First-principles data

At the HSE06 on r2SCAN geometries level, an O atom (bonded to 2 In and 1 Ga; 2.38 Å from the defect) at interstitial H (charge -1; as a hydroxyl; nearest metals Ga at 2.4 Å, In at 2.7 Å, In at 2.8 Å, Ga at 2.8 Å and In at 3.0 Å) in amorphous indium-gallium oxide (2:1 In:Ga) (remark: such values missed their lab check; a learned potential made the glass; it may ionize in a larger cell; metals trap two of the electrons, and in HSE06 such forms are almost never as stable as charge +1) shows a ¹⁷O quadrupole coupling constant (C_Q) of 4.09 MHz. According to DFT (r2SCAN), an O atom (bonded to 4 In; 3.11 Å from the defect) at interstitial H (charge +1; as a hydroxyl; nearest metals In at 2.6 Å, In at 2.7 Å, In at 2.8 Å, In at 2.9 Å and In at 3.1 Å) in amorphous indium-zinc oxide (5:1 In:Zn) (remark: such values missed their lab check; a learned potential made the glass) has a ¹⁷O quadrupole coupling constant (C_Q) of -1.15 MHz and an electric field gradient asymmetry parameter of 0.81. According to HSE06 on r2SCAN geometries, an O atom (bonded to 2 In and 1 Ga; to 3 In and 1 Ga without the defect; 3.71 Å from the defect) at an O vacancy with one H 3.2 Å away (charge -1; as H on metal; the missing O was bonded to 4 In; the metals nearest to the vacant site are In at 1.8 Å, In at 1.8 Å, In at 2.4 Å, In at 3.8 Å and In at 3.8 Å) in amorphous indium-gallium oxide (3:1 In:Ga) (remark: such values missed their lab check; a learned potential made the glass; metals trap two of the electrons, and in HSE06 such forms are almost never as stable as charge +1) has a ¹⁷O quadrupole coupling constant (C_Q) of -4.67 MHz. At the LAK on r2SCAN geometries level, an O atom (bonded to 1 In and 2 Ga; 2.39 Å from the defect) at an O vacancy holding one H (charge -1; as H on metal; the missing O was bonded to 2 Ga and 1 Zn; nearest metals Ga at 1.3 Å, Ga at 1.7 Å, Zn at 2.1 Å, Ga at 3.0 Å and Ga at 3.5 Å) in a-InGaZnO (In:Ga:Zn = 1:4:1) (remark: such values missed their lab check; a learned potential made the glass; metals trap two of the electrons, and in HSE06 such forms are almost never as stable as charge +1) shows a ¹⁷O quadrupole coupling constant (C_Q) of 5.51 MHz. According to r2SCAN with semicore states, an O atom (bonded to 4 In at 2.17 to 2.41 Å) in amorphous indium-zinc oxide (2:1 In:Zn) (defect-free, quenched sample 8) (remark: such values missed their lab check; a learned potential made the glass; the sign means little, as η is near 1) has a ¹⁷O quadrupole coupling constant (C_Q) of 2.18 MHz. At the HSE06 on r2SCAN geometries level, an O atom (bonded to 1 Ga and 3 Zn; to 1 Ga and 2 Zn without the defect; 3.09 Å from the defect) at interstitial H (charge -1; as H on metal; nearest metals Zn at 1.7 Å, Ga at 1.8 Å, Zn at 3.1 Å, Zn at 3.2 Å and Ga at 3.2 Å) in amorphous gallium-zinc oxide (1:1 Ga:Zn) (remark: such values missed their lab check; a learned potential made the glass; usually not the lowest form at this charge) shows a ¹⁷O quadrupole coupling constant (C_Q) of -4.02 MHz. At the HSE06 on r2SCAN geometries level, an O atom (bonded to 2 In and 1 Zn; 3.44 Å from the defect) at an O vacancy (charge +2; the missing O was bonded to 2 In and 1 Ga; nearest metals Ga at 1.8 Å, In at 2.0 Å, In at 2.5 Å, In at 3.4 Å and Zn at 3.5 Å) in a-InGaZnO (In:Ga:Zn = 3:1:1) (remark: such values missed their lab check; a learned potential made the glass; includes a lasting rearrangement of the glass; the sign means little, as η is near 1) shows a ¹⁷O quadrupole coupling constant (C_Q) of -4.95 MHz. According to LAK on r2SCAN geometries, an O atom (bonded to 4 In; 3.21 Å from the defect) at an O vacancy with one H 2.5 Å away (charge -1; as H on metal; the missing O was bonded to 4 In; the metals nearest to the vacant site are In at 1.9 Å, In at 2.0 Å, In at 2.0 Å, In at 2.4 Å and In at 3.7 Å) in a-InGaZnO (In:Ga:Zn = 4:1:1) (remark: such values missed their lab check; a learned potential made the glass; the structure isn't a minimum in HSE06; it may ionize in a larger cell; metals trap two of the electrons, and in HSE06 such forms are almost never as stable as charge +1; includes a lasting rearrangement of the glass) has a ¹⁷O quadrupole coupling constant (C_Q) of -2.12 MHz. According to LAK on r2SCAN geometries, an O atom (bonded to 2 In and 2 Ga; 3.76 Å from the defect) at interstitial H (charge +1; as a hydroxyl; nearest metals Ga at 2.3 Å, Ga at 2.4 Å, In at 2.8 Å, Ga at 3.0 Å and Ga at 3.0 Å) in amorphous indium-gallium oxide (1:2 In:Ga) (remark: such values missed their lab check; a learned potential made the glass) has a ¹⁷O quadrupole coupling constant (C_Q) of 2.79 MHz. At the DFT (r2SCAN) level, an O atom (bonded to 2 In, 1 Ga and 1 Zn; 2.96 Å from the defect) at an O vacancy holding one H (charge +1; as H on metal; the missing O was bonded to 3 In and 1 Zn; nearest metals In at 2.2 Å, In at 2.5 Å, Zn at 2.5 Å, In at 2.5 Å and In at 3.0 Å) in amorphous In-Ga-Zn oxide (In:Ga:Zn = 1:3:6) (remark: such values missed their lab check; a learned potential made the glass) shows a ¹⁷O quadrupole coupling constant (C_Q) of 1.95 MHz and an electric field gradient asymmetry parameter of 0.20. At the HSE06 on r2SCAN geometries level, an O atom (bonded to 4 Zn; 2.92 Å from the defect) at an O vacancy (charge +2; the missing O was bonded to 1 Ga and 2 Zn; nearest metals Zn at 2.2 Å, Zn at 2.3 Å, Ga at 2.7 Å, Ga at 3.1 Å and Zn at 3.3 Å) in amorphous gallium-zinc oxide (1:5 Ga:Zn) (remark: such values missed their lab check; a learned potential made the glass; includes a lasting rearrangement of the glass) shows a ¹⁷O quadrupole coupling constant (C_Q) of 4.66 MHz. At the HSE06 on r2SCAN geometries level, an O atom (of a hydroxyl; neighbours Ga at 1.88 Å (which has 4 O), In at 2.23 Å (6 O); H at 0.992 Å; 0.99 Å from the defect) at interstitial H (charge +1; as a hydroxyl; nearest metals Ga at 2.5 Å, Ga at 2.5 Å, In at 2.8 Å, In at 2.8 Å and Ga at 3.2 Å) in amorphous InGaZnO4 (remark: such values missed their lab check; a learned potential made the glass; includes a lasting rearrangement of the glass) shows a ¹⁷O quadrupole coupling constant (C_Q) of 6.69 MHz and an electric field gradient asymmetry parameter of 0.48.